Simulation summary

DFT (r2SCAN) gives U5P2S3 (space group R-3m) (anion: P) a hydrolysis energy (forming PH₃) of -1.34 eV per H₂O.